Simulation summary

r2SCAN+rVV10 run on vitreous Al₂SiO₅, reaction Al-O + HCl → Al-Cl + H-O of one molecule with one Al-O bond, at one 1.75 Å bond picked as typical, with the attacked Al bonded to 4 O, and the leaving O to 1 Si and 2 Al at angles of 116° and 150° to the bond, at the transition state (remark: a learned potential made the glass; the attacked bond doesn't fully break; a higher saddle may lie on the way) finished: atoms-in-molecules (AIM) charge on the Al undergoing attack = 2.48 e, net Bader charge on the departing O = -1.63 e, Bader charge of the molecule-derived Cl = -0.61 e, net Bader charge on the transferring H = 0.47 e
r2SCAN+rVV10 run on amorphous MgAl2O4, reaction Al-O + HF → Al-F + H-O of one molecule with one Al-O bond, at one 1.84 Å bond picked for a low transition state, with the attacked Al bonded to 5 O, and the leaving O to 2 Al and 1 Mg at angles of 94° and 141° to the bond, in the product (remark: a learned potential made the glass; other bonds change too; the attacked bond doesn't fully break) finished: atoms-in-molecules (AIM) charge on the Al undergoing attack = 2.52 e, net Bader charge on the departing O = -1.49 e, Bader charge of the molecule-derived F = -0.88 e, net Bader charge on the transferring H = 0.62 e